Formula & Space group & Theory & Result \\
\hline
LaNi2ZnAl4 & Immm, no. 71 & r2SCAN & minimum over directions of the r2SCAN phonon-limited resistivity ρ at room temperature 11.17 micro-ohm cm; maximum-to-minimum directional resistivity ratio from the r²SCAN functional 1.71; Ziman resistivity ρe-ph at T = 77 K (r²SCAN) 2.04 micro-ohm cm; phonon-limited (1/ρ)(dρ/dT) at room temperature from r2SCAN 0.374 % per K; Drude mean free time of electrons at room temperature from the r2SCAN functional 15.3 fs; r2SCAN plasma frequency 4.69 eV \\
gamma-TiH & P42/mmc, no. 131 & r2SCAN & minimum over directions of the r2SCAN phonon-limited resistivity ρ at room temperature 16.59 micro-ohm cm \\
InTe & Fm-3m, no. 225 & r2SCAN & minimum over directions of the r2SCAN phonon-limited resistivity ρ at room temperature 24.70 micro-ohm cm \\
V2ZnC MAX phase & - & r2SCAN & minimum over directions of the r2SCAN phonon-limited resistivity ρ at room temperature 56.60 micro-ohm cm \\
HfSiS & P4/nmm & r2SCAN & minimum over directions of the r2SCAN phonon-limited resistivity ρ at room temperature 12.13 micro-ohm cm; maximum-to-minimum directional resistivity ratio from the r²SCAN functional 6.68; Ziman resistivity ρe-ph at T = 77 K (r²SCAN) 1.62 micro-ohm cm; phonon-limited (1/ρ)(dρ/dT) at room temperature from r2SCAN 0.411 % per K; Drude mean free time of electrons at room temperature from the r2SCAN functional 37.3 fs; r2SCAN plasma frequency 2.78 eV \\
Zr2HgN & P63/mmc & r2SCAN & minimum over directions of the r2SCAN phonon-limited resistivity ρ at room temperature 17.75 micro-ohm cm; maximum-to-minimum directional resistivity ratio from the r²SCAN functional 1.99; Ziman resistivity ρe-ph at T = 77 K (r²SCAN) 3.01 micro-ohm cm; phonon-limited (1/ρ)(dρ/dT) at room temperature from r2SCAN 0.39 % per K; Drude mean free time of electrons at room temperature from the r2SCAN functional 13.1 fs; r2SCAN plasma frequency 4.19 eV \\
LiNi2Al4 & P4/mmm & r2SCAN & minimum over directions of the r2SCAN phonon-limited resistivity ρ at room temperature 5.78 micro-ohm cm; maximum-to-minimum directional resistivity ratio from the r²SCAN functional 1.12; phonon-limited electrical resistivity at 77 K from the Ziman formula 0.59 micro-ohm cm; phonon-limited (1/ρ)(dρ/dT) at room temperature from r2SCAN 0.40 % per K; Drude mean free time of electrons at room temperature from the r2SCAN functional 15.4 fs; r2SCAN plasma frequency 7.29 eV \\
Li5TiB4 & R-3m, no. 166 & r2SCAN & minimum over directions of the r2SCAN phonon-limited resistivity ρ at room temperature 8.64 micro-ohm cm; maximum-to-minimum directional resistivity ratio from the r²SCAN functional 2.8; Ziman resistivity ρe-ph at T = 77 K (r²SCAN) 1.05 micro-ohm cm; phonon-limited temperature coefficient of resistivity α (300 K) 0.42 % per K; Drude mean free time of electrons at room temperature from the r2SCAN functional 20.5 fs; r2SCAN plasma frequency 4.65 eV \\
AcOsSi3 & I4mm, no. 107 & r2SCAN & minimum over directions of the r2SCAN phonon-limited resistivity ρ at room temperature 27.46 micro-ohm cm \\
Ir2TaAl & I4/mmm & r2SCAN & minimum over directions of the r2SCAN phonon-limited resistivity ρ at room temperature 13.80 micro-ohm cm; maximum-to-minimum directional resistivity ratio from the r²SCAN functional 3.15; Ziman resistivity ρe-ph at T = 77 K (r²SCAN) 4.95 micro-ohm cm; phonon-limited (1/ρ)(dρ/dT) at room temperature from r2SCAN 0.351 % per K; Drude mean free time of electrons at room temperature from the r2SCAN functional 13.6 fs; r2SCAN plasma frequency 3.77 eV \\
BaIn2 & Imma, no. 74 & r2SCAN & minimum over directions of the r2SCAN phonon-limited resistivity ρ at room temperature 29.85 micro-ohm cm \\
Zr2CS MAX phase & - & r2SCAN & minimum over directions of the r2SCAN phonon-limited resistivity ρ at room temperature 13.40 micro-ohm cm; maximum-to-minimum directional resistivity ratio from the r²SCAN functional 2.02; Ziman resistivity ρe-ph at T = 77 K (r²SCAN) 1.32 micro-ohm cm; phonon-limited (1/ρ)(dρ/dT) at room temperature from r2SCAN 0.44 % per K; Drude mean free time of electrons at room temperature from the r2SCAN functional 28.4 fs; r2SCAN plasma frequency 3.27 eV \\
C49 ZrSi2 & - & r2SCAN & minimum over directions of the r2SCAN phonon-limited resistivity ρ at room temperature 12.50 micro-ohm cm; maximum-to-minimum directional resistivity ratio from the r²SCAN functional 2.79; Ziman resistivity ρe-ph at T = 77 K (r²SCAN) 1.39 micro-ohm cm; phonon-limited (1/ρ)(dρ/dT) at room temperature from r2SCAN 0.411 % per K; Drude mean free time of electrons at room temperature from the r2SCAN functional 20.5 fs; r2SCAN plasma frequency 3.74 eV \\
Zr6CoAs2 & P-62m, no. 189 & r2SCAN & minimum over directions of the r2SCAN phonon-limited resistivity ρ at room temperature 31.42 micro-ohm cm \\
Sc3BSb & Pm-3m, no. 221 & r2SCAN & minimum over directions of the r2SCAN phonon-limited resistivity ρ at room temperature 37.05 micro-ohm cm; maximum-to-minimum directional resistivity ratio from the r²SCAN functional 1; Ziman resistivity ρe-ph at T = 77 K (r²SCAN) 4.79 micro-ohm cm; phonon-limited (1/ρ)(dρ/dT) at room temperature from r2SCAN 0.38 % per K; Drude transport lifetime τtr at room temperature 14.6 fs; r2SCAN plasma frequency 3.01 eV \\
Pd4Be3Al & P4/mmm, no. 123 & r2SCAN & minimum over directions of the r2SCAN phonon-limited resistivity ρ at room temperature 7.14 micro-ohm cm; maximum-to-minimum directional resistivity ratio from the r²SCAN functional 1.49; Ziman resistivity ρe-ph at T = 77 K (r²SCAN) 1.26 micro-ohm cm; phonon-limited temperature coefficient of resistivity α (300 K) 0.39 % per K; Drude mean free time of electrons at room temperature from the r2SCAN functional 13.2 fs; r2SCAN plasma frequency 6.36 eV \\
AcGa2 & P6/mmm, no. 191 & r2SCAN & minimum over directions of the r2SCAN phonon-limited resistivity ρ at room temperature 45.84 micro-ohm cm; maximum-to-minimum directional resistivity ratio from the r²SCAN functional 1.74; Ziman resistivity ρe-ph at T = 77 K (r²SCAN) 11.39 micro-ohm cm; phonon-limited (1/ρ)(dρ/dT) at room temperature from r2SCAN 0.34 % per K; Drude mean free time of electrons at room temperature from the r2SCAN functional 6.3 fs; r2SCAN plasma frequency 3.80 eV \\
LiNiZnGe & F-43m, no. 216 & r2SCAN & minimum over directions of the r2SCAN phonon-limited resistivity ρ at room temperature 9.98 micro-ohm cm; maximum-to-minimum directional resistivity ratio from the r²SCAN functional 1; Ziman resistivity ρe-ph at T = 77 K (r²SCAN) 1.70 micro-ohm cm; phonon-limited (1/ρ)(dρ/dT) at room temperature from r2SCAN 0.36 % per K; Drude mean free time of electrons at room temperature from the r2SCAN functional 10.8 fs; r2SCAN plasma frequency 6.72 eV \\
LiMgIrAl & F-43m & r2SCAN & minimum over directions of the r2SCAN phonon-limited resistivity ρ at room temperature 6.02 micro-ohm cm; maximum-to-minimum directional resistivity ratio from the r²SCAN functional 1; Ziman resistivity ρe-ph at T = 77 K (r²SCAN) 0.88 micro-ohm cm; phonon-limited (1/ρ)(dρ/dT) at room temperature from r2SCAN 0.38 % per K; Drude mean free time of electrons at room temperature from the r2SCAN functional 16.9 fs; r2SCAN plasma frequency 6.94 eV \\
YbHgSn & P63mc, no. 186 & r2SCAN & minimum over directions of the r2SCAN phonon-limited resistivity ρ at room temperature 33.55 micro-ohm cm; maximum-to-minimum directional resistivity ratio from the r²SCAN functional 2.29; Ziman resistivity ρe-ph at T = 77 K (r²SCAN) 9.23 micro-ohm cm; phonon-limited (1/ρ)(dρ/dT) at room temperature from r2SCAN 0.341 % per K; Drude mean free time of electrons at room temperature from the r2SCAN functional 24.2 fs; r2SCAN plasma frequency 2.21 eV \\
Pa4Co4InSn3 & P-43m & r2SCAN & minimum over directions of the r2SCAN phonon-limited resistivity ρ at room temperature 126.24 micro-ohm cm; maximum-to-minimum directional resistivity ratio from the r²SCAN functional 1; Ziman resistivity ρe-ph at T = 77 K (r²SCAN) 25.44 micro-ohm cm; phonon-limited (1/ρ)(dρ/dT) at room temperature from r2SCAN 0.346 % per K; Drude mean free time of electrons at room temperature from the r2SCAN functional 10.7 fs; r2SCAN plasma frequency 1.91 eV \\
LaMg2Ga2 & I4/mmm & r2SCAN & minimum over directions of the r2SCAN phonon-limited resistivity ρ at room temperature 20.13 micro-ohm cm; maximum-to-minimum directional resistivity ratio from the r²SCAN functional 1.59; Ziman resistivity ρe-ph at T = 77 K (r²SCAN) 4.03 micro-ohm cm; phonon-limited (1/ρ)(dρ/dT) at room temperature from r2SCAN 0.357 % per K; Drude mean free time of electrons at room temperature from the r2SCAN functional 15.3 fs; r2SCAN plasma frequency 3.73 eV \\
MnP-type PdSi & Pnma, no. 62 & r2SCAN & minimum over directions of the r2SCAN phonon-limited resistivity ρ at room temperature 12.38 micro-ohm cm \\
B2 PdCu & Pm-3m & r2SCAN & minimum over directions of the r2SCAN phonon-limited resistivity ρ at room temperature 3.71 micro-ohm cm \\
Os2TiAl & Fm-3m, no. 225 & r2SCAN & minimum over directions of the r2SCAN phonon-limited resistivity ρ at room temperature 16.63 micro-ohm cm; maximum-to-minimum directional resistivity ratio from the r²SCAN functional 1; Ziman resistivity ρe-ph at T = 77 K (r²SCAN) 2.31 micro-ohm cm; phonon-limited (1/ρ)(dρ/dT) at room temperature from r2SCAN 0.37 % per K; Drude mean free time of electrons at room temperature from the r2SCAN functional 12.8 fs; r2SCAN plasma frequency 4.79 eV \\
TaTc & Pm-3m, no. 221 & r2SCAN & minimum over directions of the r2SCAN phonon-limited resistivity ρ at room temperature 3.76 micro-ohm cm; maximum-to-minimum directional resistivity ratio from the r²SCAN functional 1; Ziman resistivity ρe-ph at T = 77 K (r²SCAN) 0.46 micro-ohm cm; phonon-limited (1/ρ)(dρ/dT) at room temperature from r2SCAN 0.38 % per K; Drude mean free time of electrons at room temperature from the r2SCAN functional 44.8 fs; r2SCAN plasma frequency 5.39 eV \\
Li2PdAl & F-43m, no. 216 & r2SCAN & minimum over directions of the r2SCAN phonon-limited resistivity ρ at room temperature 7.62 micro-ohm cm; maximum-to-minimum directional resistivity ratio from the r²SCAN functional 1; Ziman resistivity ρe-ph at T = 77 K (r²SCAN) 1.05 micro-ohm cm; phonon-limited (1/ρ)(dρ/dT) at room temperature from r2SCAN 0.39 % per K; Drude mean free time of electrons at room temperature from the r2SCAN functional 11.0 fs; r2SCAN plasma frequency 7.62 eV \\
CaNi2P2 & I4/mmm, no. 139 & r2SCAN & minimum over directions of the r2SCAN phonon-limited resistivity ρ at room temperature 9.62 micro-ohm cm; maximum-to-minimum directional resistivity ratio from the r²SCAN functional 1.91; Ziman resistivity ρe-ph at T = 77 K (r²SCAN) 1.79 micro-ohm cm; phonon-limited (1/ρ)(dρ/dT) at room temperature from r2SCAN 0.38 % per K; Drude mean free time of electrons at room temperature from the r2SCAN functional 15.7 fs; r2SCAN plasma frequency 4.70 eV \\
Sc3Rh2Ir & P-3m1, no. 164 & r2SCAN & minimum over directions of the r2SCAN phonon-limited resistivity ρ at room temperature 4.08 micro-ohm cm; maximum-to-minimum directional resistivity ratio from the r²SCAN functional 1.02; Ziman resistivity ρe-ph at T = 77 K (r²SCAN) 0.58 micro-ohm cm; phonon-limited (1/ρ)(dρ/dT) at room temperature from r2SCAN 0.37 % per K; Drude transport lifetime τtr at room temperature 67.7 fs; r2SCAN plasma frequency 4.19 eV \\
HoNiP2 & I-4m2, no. 119 & r2SCAN & minimum over directions of the r2SCAN phonon-limited resistivity ρ at room temperature 19.66 micro-ohm cm \\
RbNi2P2 & I4/mmm, no. 139 & r2SCAN & minimum over directions of the r2SCAN phonon-limited resistivity ρ at room temperature 19.39 micro-ohm cm; maximum-to-minimum directional resistivity ratio from the r²SCAN functional 33.50; Ziman resistivity ρe-ph at T = 77 K (r²SCAN) 4.68 micro-ohm cm; phonon-limited (1/ρ)(dρ/dT) at room temperature from r2SCAN 0.367 % per K; Drude transport lifetime τtr at room temperature 7.5 fs; r2SCAN plasma frequency 4.77 eV \\
ZrNiAl5 & P4/mmm, no. 123 & r2SCAN & minimum over directions of the r2SCAN phonon-limited resistivity ρ at room temperature 14.68 micro-ohm cm; maximum-to-minimum directional resistivity ratio from the r²SCAN functional 2.18; Ziman resistivity ρe-ph at T = 77 K (r²SCAN) 2.01 micro-ohm cm; phonon-limited (1/ρ)(dρ/dT) at room temperature from r2SCAN 0.385 % per K; Drude transport lifetime τtr at room temperature 11.9 fs; r2SCAN plasma frequency 4.79 eV \\